Calculated properties

crystal & system & method & remark & ground-state q_Bader(C) [e] & Bader charge on C in the core-hole state, including the charge of the hole [e] & change in adsorbate Bader electron population from the ground state to the core-hole state (overestimates electron transfer) \\
\hline
dehydrated a-SiO2 surface carrying free OH groups (1.4 per nm²) alongside strained, exposed Si atoms & C atom (in C7H5CoO2; bonded to O and Co, and to O of the surface) of reacted CoCp(CO)2 (inserted into a surface Si-O bond), coverage = 0.69/nm2 & r²SCAN on r²SCAN+rVV10 geometries & one small patch, and a learned potential made the glass; the surface is metastable, as it has a lower form; other products may be lower & 1.45 & 0.55 & 0.71 \\